Q: What does HSE06 give for amorphous Si43Al23Sc23Y11 oxynitride with 26% N (remark: a learned potential made the glass)?
A: The calculated bandgap with tail states is 4.475 eV.